We ran r²SCAN on a neutral selenium-on-sulfur antisite in VMoS$_2$Se$_2$ (space group #187) (24-atom supercell) and found that its mean density of states in a window of roughly ±0.4 eV centred on E$_F$ is 0.283 states/eV per atom, its DOS spin polarization near E$_F$ is -26.26 %, its total magnetization of the cell is 3.846 μ_B and its maximum local spin moment is 1.028 μ_B.

We ran HSE on a silver-for-copper substitution (7-fold site) in Zn$_2$Cu$_7$Sc$_3$ (space group #166) (4.76% Ag substitution) and found that its mean density of states in a window of roughly ±0.4 eV centred on E$_F$ is 0.510 states/eV per atom.

When CuNiScMg (space group #216) is calculated with GGA-PBEsol, the bulk elastic modulus is 99 GPa.

We ran vdW-DF3-opt1 on Pt4S4Se3Te (space group P3m1) and found that its mean density of states in a window of roughly ±0.4 eV centred on E$_F$ is 0.215 states/eV per atom.

When the CuNi$_2$(001) surface (space group #15) (film thickness 8.1 Å) is calculated with HSE, the computed bandgap is 0.0 eV.

When a (010)-cut slab of NbTa$_2$AsP$_2$ (thickness ≈ 15 Å, indexed as {10-10} in the underlying hexagonal cell, Mo substituted for the outermost Ta) is calculated with r²SCAN, the mean density of states in a window of roughly ±0.2 eV centred on E$_F$ is 0.460 states/eV per atom.

We ran WC on the ordered Mg$_{0.2}$Hg$_{0.6}$Zn$_{0.2}$Te(11$\bar{2}$0) surface (space group #160) (film thickness 6.8 Å) (remark: doubtful: it includes the strain energy of another functional's geometry) and found that its specific surface energy is 0.3 J/m^2.

We ran r2SCAN+rVV10 on ordered PbSnTe$_{0.5}$Se$_{1.5}$ (space group #8) (remark: doubtful: the cell and its end members may not have kept one structure) and found that its excess enthalpy over a mechanical mixture of P21/m PbSnSe$_2$ and P21/m PbSnTe$_2$ is 25.99 meV atom⁻¹.

When a neutral nickel-on-platinum antisite (next to 2 Co, 10 Fe and 2 Ni) in NiPt$_2$Co$_2$Fe$_{11}$ (space group #25) (32-atom simulation cell, with respect to the elemental phases) is calculated with r²SCAN, the formation energy is 0.6 eV.

When an arsenic-for-iron substitution (next to 8 Fe) in D03-ordered triiron aluminide (1 out of 24) is calculated with SOGGA11, the mean density of states in a window of roughly ±0.4 eV centred on E$_F$ is 1.107 states/eV per atom, the DOS spin polarization near E$_F$ is 27.18 %, the total magnetization of the cell is 22.75 μ_B and the maximum local spin moment is 2.314 μ_B.

We ran N12 on Pd$_5$S$_2$ (space group #15) and found that its mean density of states in a window of roughly ±0.4 eV centred on E$_F$ is 0.634 states/eV per atom.

When a zinc-for-palladium substitution (next to 6 Hg and 3 La) in HgPdLa (space group #157) (1 out of 9) is calculated with r²SCAN, the lattice constant a is 7.846 Å, the unit cell dimension c is 4.019 Å, the average distance from the dopant site to its 9 nearest neighbors is 2.959 Å and the volume change per atom is 0.129 %.

When a neutral aluminum-on-iron antisite (site 1 of 3) in Al$_4$ZnFe$_3$ (space group #123) (32-atom supercell) is calculated with GGA-PBEsol (remark: doubtful), the mean density of states in a window of roughly ±0.4 eV centred on E$_F$ is 0.666 states/eV per atom, the DOS spin polarization near E$_F$ is -9.35 %, the total magnetization of the cell is 1.798 μ_B and the maximum local spin moment is 1.353 μ_B.

When the neutral titanium vacancy in GaNi$_2$Ti (space group #123) (32-atom supercell) is calculated with vdW-DF2, the mean density of states in a window of roughly ±0.4 eV centred on E$_F$ is 0.785 states/eV per atom.

We ran HSEsol on a (100)-cut slab of Rh$_8$Ru (≈8-Å-thick layer, film plane {110} in the underlying cubic frame, outermost Rh exchanged for Co) and found that its total magnetic moment per atom is 1.1 μB/atom.

We ran PET-OMAD-S (machine-learned potential) on ordered In$_2$Te$_{0.25}$Se$_{0.25}$S$_{0.5}$ (space group #8) and found that its volume is 26 Å^3/atom.

When Ga$_2$InN$_2$As (space group #44) is calculated with HSE, the mean density of states in a window of roughly ±0.2 eV centred on E$_F$ is 0.076 states/eV per atom.

We ran r²SCAN on Se substituting for Al in 2H-CuAlO2 (space group P63/mmc) (1 in 8) and found that its computed HOMO-LUMO gap is 0.289 eV.

We ran HSE on the Zr$_3$Fe$_2$Si$_4$(010) surface (space group #12) (film thickness 7.8 Å) and found that its total magnetic moment per atom is 0.5 μB/atom.

We ran r²SCAN on neutral interstitial hydrogen in Ru$_2$Sr$_3$LiO$_9$ (space group #147) (45-atom simulation cell, with respect to the elemental phases) and found that its formation energy is -0.8 eV.

We ran r2SCAN+rVV10 on the neutral selenium vacancy (site 5 of 7) in SnHf$_3$SSe$_7$ (space group #156) (36-atom supercell) (remark: doubtful: the moment doesn't fit the electron count, so bands are partly filled on this k-mesh) and found that its computed HOMO-LUMO gap is 0.000 eV.

When a neutral C interstitial in Ti5TaIn4 (space group P4/mmm) (40-atom cell) is calculated with GGA-PBEsol, the mean density of states in a window of roughly ±0.4 eV centred on E$_F$ is 0.905 states/eV per atom.

We ran r²SCAN on a neutral aluminum interstitial in AlV$_4$Se$_8$ (space group #216) (26-atom simulation cell, with respect to the elemental phases) (remark: doubtful: the cells may be in different spin or electronic states, so their differences needn't come from the stated change) and found that its formation energy is 0.2 eV.

When a scandium-for-tungsten substitution in a sheet of tungsten(IV) selenide (WSe$_2$) (25% Sc substitution) is calculated with HSE (remark: doubtful), the workfunction is 5.5 eV.